With rev-vdW-DF2, we obtain for Fe at the W position in ZrWS3Se (P3m1, trigonal) (1-in-4 replacement) (remark: doubtful: the average over energy may be far from the value at the Fermi level itself, and can even change the other way) an electronic density of states near the Fermi level (within about 0.4 eV) of 0.398 states/eV per atom.
Calculations on a neutral Ga-on-Cu antisite defect in intermetallic LaCuGa3 (I4mm, tetragonal) (calculated in a cell of 25 atoms) with DFT (PBEsol) yield an electronic density of states near the Fermi level (within about 0.4 eV) of 0.295 states/eV per atom.
Calculations on Sb at the Ge position in Ti3C2Ge (P63/mmc, hexagonal) (1-in-8 replacement) with r2SCAN meta-GGA yield an electronic density of states near the Fermi level (within about 0.4 eV) of 0.313 states/eV per atom.
Calculations on intermetallic CoAg (R-3m, rhombohedral) with r2SCAN meta-GGA yield an electronic density of states near the Fermi level (within about 0.4 eV) of 0.602 states/eV per atom, a spin polarisation of the electronic states near the Fermi level of -56.35 % and a largest local spin magnetic moment μ_spin of 2.011 μB.